First-principles data

According to r²SCAN, Na3LiO4 (Cm) has a mean interatomic distance between lithium and its 5 nearest neighbouring atoms of 2.211 Å and a mean interatomic distance between sodium and its 5 nearest neighbouring atoms of 2.285 Å. At the r²SCAN level, NaLiH6Si4O12 (Cc) (remark: doubtful: a label or description may not fit the structure that was computed) shows a mean interatomic distance between lithium and its 5 nearest neighbouring atoms of 2.163 Å.